Simulation summary

## Bi5ZnBa4 (C2/m, No. 12)
DFT-HSE06 results
volume: 38 Å³ per atom

## LuScTa2O8 (C2)
DFT-r2SCAN results
volume: 11 Å³ per atom

## MnFeB2 (Amm2)
SevenNet-l3i5 (machine-learned potential) results
volume: 8 Å³ per atom

## Ni2RuFeY4 (I4/mmm, No. 139)
PET-OMat-S (machine-learned potential) results
volume: 19 Å³ per atom